First-principles data

[DFT-PBE] rhombohedral Pb3SiGe2Cl18 (R32) (remark: doubtful: it includes the strain energy of another functional's geometry): energy relative to the composition-weighted average of PbGeCl6 and PbSiCl6 in their P312 forms = -0.017 meV atom⁻¹